{"compound": "ruthenium diffusion along the Σ5 (310)[001] symmetric tilt grain boundary in fcc copper", "method": "RPBE", "remark": "the same calculation in r2SCAN missed its lab check", "migration barrier of the Ru_Cu–V_Cu complex in the [001] direction [eV]": 0.76, "migration barrier of the Ru_Cu–V_Cu complex in the [1-30] direction [eV]": 0.95, "Ru interstitial(cy) migration barrier along [001] [eV]": 0.73}